Within r²SCAN+SOC, ScRh3Si7 (space group R-3c, rhombohedral) (r2SCAN structure) is found to have a ⟨vF⟩ of 3.94 ×10⁵ m/s.
Within r2SCAN meta-GGA, the v(B)–H(i) pair in cubic boron arsenide (space group F-43m, cubic) (in its lowest form at each charge) (remark: not checked against measurements) is found to have a relaxation volume ΔV_rel of the 0 charge state of 3.5 Å³, a biaxial strain coefficient of the formation energy, (001) plane, tensile strain positive, charge state q = 0 of -47 meV/%, a minimum ∂E_form/∂ε over orientations, uniaxial tension along [110] with lateral relaxation, charge state 0 of -49 meV/% and a strain derivative of the defect formation energy for uniaxial stress along [110] (tensile strain positive), charge state 0, maximum over defect orientations of 2 meV/%.
interstitial hydrogen close to the interface of SiO2 with the (001) face of silicon (model 2) (1.9 Å into the Si from interface 2, bonded to 2 Si at charge +1, bonded to 1 Si at charge -1) was studied in HSE06 hybrid DFT (remark: one site in one model; this method missed its lab check), where its (0/-1) charge transition level above the a-SiO2 VBM equals 4.55 eV and its E_CBM(a-SiO2) − ε(0/-1) equals 2.92 eV.
Within rev-vdW-DF2//r²SCAN+rVV10, F atom adsorbed on an otherwise clean α-Al2O3(0001) slab (coverage 0.73 per nm²) (remark: not checked against measurements; the gap nearly closes, so it's sensitive to the cell and method) is found to have an adsorption energy E_ads (negative = exothermic) of -3.84 eV and an E_ads (vs. ½ F2) of -2.66 eV.
The reaction HfCp2Cl2 → Hf(C5H5)2Cl* + Cl* (HfCp2Cl2 = dichlorobis(cyclopentadienyl)hafnium) at a full inhibitor layer of butanethiol (bound by BuSH → C4H9S* + ½ H2; 5.7 per nm²) on Ru(0001) (clean surface) (1.57 nm² cell, gas at 10 Pa) was studied in transition-state theory on rev-vdW-DF2//r²SCAN+rVV10 (remark: not checked against measurements; a surface atom is drawn up, over an unknown barrier; from a constrained structure, not a true saddle; the final products' energy is unknown; the inhibitors move aside, over an unknown barrier; with estimated vibrations), where its log10 of net reaction events per site per second at 150 °C, disregarding competing reactions equals -67.3, its log10 of net reaction events per site per second at 250 °C, disregarding competing reactions equals -54.9 and its log10 of net reaction events per site per second at 350 °C, disregarding competing reactions equals -46.4.
The reaction MoF6 → MoF5* + F* at a full inhibitor layer of aniline (bound by aniline → C6H6N* + ½ H2; 4.5 per nm²) on bare TiN(100) slab (1.78 nm² cell, gas at 10 Pa) was studied in transition-state theory on rev-vdW-DF2//r²SCAN+rVV10 (remark: not checked against measurements; from a constrained structure, not a true saddle; the adsorbed precursor is ionized, so this holds only at about one per cell; the rate leaves out the wait in a deeper state, so may be far too fast; the top may be a constrained point on the way into the layer; with estimated vibrations), where its Arrhenius activation energy of the surface reaction starting from the adsorbed state at 400 °C equals 1.77 eV and its log10(k/s⁻¹) from the adsorbed state at 400 °C equals -1.1.
the dissociation of adsorbed Mo(NH)(CO) into adsorbed MoN(CO) and H on Mo/N-terminated β-Mo2N(001) was studied in RPBE//rev-vdW-DF2 (remark: this method puts whole depositions too far uphill), where its reaction energy for separately adsorbed reactants and products equals -0.03 eV.
AlH(N(CH3)2) on CoAl(110) terminated by both Al and Co was studied in rev-vdW-DF2, where its minimum bond length from adsorbed-species aluminum to surface cobalt equals 2.32 Å, its shortest Al(adsorbate)–Al(surface) bond length equals 2.78 Å, its minimum bond length from adsorbed-species hydrogen to surface cobalt equals 1.54 Å, its aluminum–nitrogen bond length in the adsorbate equals 1.78 Å, its carbon–nitrogen bond length in the adsorbate equals 1.45 Å and its aluminum–hydrogen bond length in the adsorbate equals 1.96 Å.
gaseous TaS⁺ (cation of: tantalum monosulfide) was studied in ωB97M-V//ωB97X-D3(BJ) (remark: a ground state's spin is unsure), where its spin multiplicity of the ground state equals 3.
Within r²SCAN+rVV10, one Sc atom on free-standing monolayer h-BN with a single B vacancy whose 3 rim atoms are replaced by O (at the transition state for passing through) is found to have a distance of the atom from the monolayer mid-plane of 1.20 Å, a net Bader charge of Sc of 1.07 e, a Sc magnetic moment (Hirshfeld) of 1.30 Bohr magnetons, a total spin magnetic moment of 1 Bohr magnetons, a closest Sc–O distance of 1.99 Å and a closest Sc–B distance of 2.58 Å.
A complex of a Si-on-C antisite defect and vanadium incorporated on the Si sublattice in 4H-silicon carbide (space group P63mc, hexagonal) (4H polytype, charge +2, Cs symmetry, local vibrational mode: the 2nd highest of 5, mostly of atoms other than the defect's Si, in a phonon gap) was studied in r2SCAN meta-GGA, where its fraction of the mode's kinetic energy on a C atom 1.92 Å from the defect's Si atom (larger fraction of 2 such atoms) equals 0.25, its squared amplitude of the normalized mass-weighted eigenvector on a nearby C atom (larger value of 2 such atoms) equals 0.22, its squared amplitude of the normalised mass-weighted eigenvector on a C atom 1.92 Å from the defect Si, smaller of 2 such values equals 0.15, its normalised kinetic energy distribution (KED) weight of the C atom contributing less to the mode out of 2 nearby equals 0.08 and its fraction of the mode's kinetic energy localized on the defect's Si atom equals 0.04.
the Σ13 [-111] symmetric tilt grain boundary with (431) boundary planes in RhAl (CsCl structure) was studied in DFT (PBEsol) (remark: not checked against measurements), where its ideal work of separation equals 3.07 J/m2.
Within RPBE, an O vacancy near the interface of amorphous HfO2 on amorphous InGaZnO4 (0.7 Å into the amorphous HfO2 from interface 2, total charge 0, reaction: the O vacancy + H2 → 2 H on its cations) (remark: one path at one site in one model; a lower spin state wasn't relaxed; not checked against measurements) is found to have a saddle-point energy relative to the neutral site and H2 at infinite separation of 1.28 eV.
Within LAK on r²SCAN geometries, a Ga atom (bonded to 4 O; 3.65 Å from the defect) at interstitial H (charge -1; as a hydroxyl; nearest metals Ga at 2.4 Å, In at 2.7 Å, In at 2.8 Å, Ga at 3.1 Å and Zn at 3.4 Å) in amorphous indium gallium zinc oxide with an atomic ratio of In:Ga:Zn = 1:3:2 (remark: such values missed their lab check; a learned potential made the glass; metals trap two of the electrons, and in HSE06 such forms are almost never as stable as charge +1) is found to have a ⁷¹Ga quadrupolar coupling constant C_Q of 14.5 MHz.
one V atom on free-standing pristine monolayer 1T-PtSe2 (at the transition state for passing through) was studied in r²SCAN+rVV10, where its distance of the atom from the monolayer mid-plane equals 1.89 Å, its net Bader charge of V equals 1.16 e, its V magnetic moment (Hirshfeld) equals 2.68 Bohr magnetons, its total spin magnetic moment equals 3 Bohr magnetons, its closest V–Se distance equals 2.33 Å and its closest V–Pt distance equals 2.47 Å.
Within r²SCAN+rVV10, the removal of one surface atom as Mo(g) on initially bare Mo(110), after adsorbing 7.2 Br per nm² (0.84 nm² cell) (remark: not checked against measurements; an upper bound) is found to have a ΔE_removal at the most favorable site found, with any ligands drawn from the surface of 7.02 eV.
*SiH2N(C(CH3)(NCH3))(CH3) → *Me-amd + *SiH2 on RuSi(110) (CsCl type, Ru/Si-term.) (Me-amd: N,N'-dimethylacetamidinate) was studied in RPBE//rev-vdW-DF2, where its activation energy (Ea) relative to the adsorbed reactant state equals 0.85 eV.
the Σ87 (11 -7 2)[11-2] symmetric tilt grain boundary in bcc W was studied in DFT (PBEsol) (remark: not checked against measurements), where its ideal work of separation equals 5.11 J/m2.
Within r²SCAN-D4//PBE0-D3(BJ), the gas-phase reaction Ti(NMe2)3(dmp) → Ti(NMe2)3 + dmp (dmp: 3-dimethylaminopropyl) (remark: not checked against measurements) is found to have a BDE at 298 K of 265.6 kJ/mol.
Within r2SCAN meta-GGA, an In atom (neighbours O at 2.09, 2.11, 2.12, 2.15 and 2.20 Å; nearest metal Zn at 3.01 Å; 2.45 Å from the defect) at an O vacancy (charge +2; the missing O was bonded to 2 In and 1 Ga; nearest metals In at 2.2 Å, In at 2.5 Å, Ga at 3.0 Å, Ga at 3.1 Å and In at 3.3 Å) in amorphous In-Ga-Zn oxide (In:Ga:Zn = 3:1:2) (remark: not checked against measurements; a learned potential made the glass; includes a lasting rearrangement of the glass; without the cell's charged background, about 0.2 eV higher per unit of positive charge; with the core hole its sign may differ) is found to have an initial-state ΔBE(In 1s) vs. the In mean in the defect-free film of 0.49 eV and an initial-state contribution to the In 1s binding energy shift, referenced to the same atom with no defect present of 0.42 eV.
Within rev-vdW-DF2, hydrogen transfer from adsorbed CH2NH2 to the N-terminated ε-TaN(10-11) surface to form adsorbed CH2NH is found to have a nitrogen-hydrogen distance in the activated complex (bond being broken) of 1.32 Å, a magnitude of the imaginary frequency at the transition state in the rigid-slab approximation of 1470 cm^-1, a q_Bader(ads) at the TS of -0.46 e and a ΔZPE‡ (forward) of -0.18 eV.
Within rev-vdW-DF2, In in place of one Cu atom 3.5 Å below the Al-terminated θ-CuAl2(001) surface is found to have a perpendicular height of indium measured from the outermost atoms of the clean surface of -3.24 Å, a deviation of the indium atom from the regular lattice position of 0.23 Å, a distance between In and the closest Cu atom of 2.60 Å, a distance between In and the closest Al atom of 2.73 Å, a net Bader charge of In of -1.15 e and a max. host atom displacement of 0.42 Å.
A Cl atom (bonded to Hf, and to Mg of the surface; one of 4 alike) of intact adsorbed HfCl4 on clean (100) surface of MgO (coverage 0.71 per nm²) was studied in PBEsol ΔSCF on r²SCAN+rVV10 geometries (remark: its lab check passed, but had no case like this; a bond of the surface opens), where its Cl 2p3/2 XPS binding energy referred to the vacuum level of the surface before adsorption and calibrated to a single measured peak equals 203.54 eV.
One Kr atom in amorphous SiO2 of ordinary density, built by bond switching (at one cell's lowest site, centred 3.25 Å from the nearest atom of the undisturbed glass, closest contact Kr to O 3.27 Å, at rest) was studied in r²SCAN+rVV10 (remark: the glass is a bond-switching model), where its net Bader charge of the krypton atom equals 0.01 e, its largest single-atom displacement of the glass network equals 0.03 Å and its host strain energy equals 0.00 eV.